DFT results

[PBEsol] Ca3CdSn2 (space group P-3m1): phonon-limited resistivity at 300 K = 37.6 μΩ cm